Compound  System  Theory  Minimum center–ligand bond length r(Co–C) [Å]  max. central atom-ligand distance d(Co-C) [Å]  MeCp-Co-chd angle [degrees]
gaseous Co(MeCp)(chd)  name: (1,3-cyclohexadiene)(methylcyclopentadienyl)cobalt  ωB97X-D3(BJ)  1.961  2.098  176